{"formula": "the transition state for diffusion of F into the Al-terminated NiAl(100) surface", "case": "the most weakly bound atom of an adsorbed layer of 4.5 F atoms/nm² (3 per cell), with the others left on the surface, between its most stable site on the surface and that up to 2.15 Å deep", "xc": "rev-vdW-DF2", "remark": "the saddle leads to a state with another adatom moved", "F z-coordinate relative to the top atoms of the clean slab (positive towards vacuum) [angstrom]": -0.96, "F–Al nearest-neighbour distance [angstrom]": 1.95, "F–Ni nearest-neighbour distance [angstrom]": 2.16, "distance from F to its nearest F neighbor in the adlayer [angstrom]": 4.09, "Bader effective charge of F [e]": -0.99}